Simulation summary

formula, space group, theory, result
ScIn2AlO6, R3, r2SCAN meta-GGA, elastic constant C11 349 GPa; elastic constant C12 159 GPa; elastic constant C13 113 GPa; elastic constant C33 264 GPa; elastic constant C44 89.1 GPa; elastic constant C14 10.0 GPa
Na4SiS4, P-421c, r2SCAN meta-GGA, m_h* (ab plane) 1.9 m_0; effective mass of holes in the c direction 2.8 m_0
SrMgZrPt2, I-4m2, r2SCAN meta-GGA, dip position in the reflection spectrum 470 nm; R at the reflectance dip 37 %
Zr2CrNi9, P4/mmm, r2SCAN meta-GGA, magnetic moment at the Cr site 2.68 μB
CInSc2V, P4/mmm, r2SCAN meta-GGA, "absorption cross section per particle volume (C_abs/V) for a small sphere immersed in water, 400 to 700 nm 13 μm²/μm³; absorption cross section per particle volume (C_abs/V) for a small sphere immersed in water, 700 to 1350 nm 4.2 μm²/μm³"
C12H30IKN6O6, R-3, r2SCAN+rVV10, main component V_zz of the EFG tensor at K -4.95 ×10²¹ V/m²; asymmetry parameter η of the K EFG tensor 0.00; K quadrupolar coupling magnitude 7.21 MHz; frequency of the uppermost K NQR line 3.61 MHz; main component V_zz of the EFG tensor at O 15.7 ×10²¹ V/m²; asymmetry parameter η of the O EFG tensor 0.81
Ir5WZr6, Immm, r2SCAN meta-GGA, DOS at E_F with SOC 0.82 per eV per atom; E_coh with spin-orbit coupling 6.82 eV per atom
BaInLaSe4, P2_1/m, r2SCAN+rVV10, E(VB) − E(VB−1) 0.20 eV
Hf3In2Se6, C2/m, r2SCAN+rVV10, real part ε_1 of the complex permittivity for 633 nm light 10; imaginary permittivity ε″ at 633 nm 3.7
AgErGe, P-62m, r2SCAN meta-GGA, elastic constant C11 166 GPa; elastic constant C12 53.1 GPa; elastic constant C13 63.5 GPa; elastic constant C33 168 GPa; elastic constant C44 66.7 GPa
Co2InSc8, C2/m, r2SCAN meta-GGA, density of states at the Fermi level 0.78 per eV per atom
Ge5Ir3Sm2, Ibam, r2SCAN meta-GGA, PDOS(E_F) of samarium 5d orbitals per eV per atom of Sm 0.43; PDOS(E_F) of iridium 5d orbitals per eV per atom of Ir 0.35; PDOS(E_F) of germanium 4s orbitals per eV per atom of Ge 0.031; PDOS(E_F) of germanium 4p orbitals per eV per atom of Ge 0.23
Pt4ScSr2Zn3, P-4m2, r2SCAN meta-GGA, "absorption cross section per particle volume (C_abs/V) for a small sphere immersed in water, 400 to 700 nm 22 μm²/μm³; absorption cross section per particle volume (C_abs/V) for a small sphere immersed in water, 700 to 1350 nm 5.4 μm²/μm³"
Ag2RhZn3, Cmmm, r2SCAN meta-GGA, PDOS(E_F) of rhodium 4d orbitals per eV per atom of Rh 0.44; PDOS(E_F) of silver 4d orbitals per eV per atom of Ag 0.040; PDOS(E_F) of zinc 3d orbitals per eV per atom of Zn 0.007
LiLu2O4Rb, Cmcm, r2SCAN meta-GGA, effective mass of holes in the c direction 1.8 m_0; hole effective mass along [100] 3.1 m_0
Y5Zn4In, P4/mmm, r2SCAN meta-GGA, shortest Y–Zn distance 3.07 Å; shortest Y–In distance 3.26 Å